Computed values

According to r2SCAN meta-GGA, Ca4Zn4SiGe3 [Imm2] has a mean Ge–neighbor distance (3 nearest neighbors) of 2.455 Å.
According to r2SCAN+rVV10, ordered Sn0.5Ge0.5O [Pc, no. 7] has a mean Ge–neighbor distance (3 nearest neighbors) of 1.915 Å and a mean Sn–neighbor distance (3 nearest neighbors) of 2.136 Å.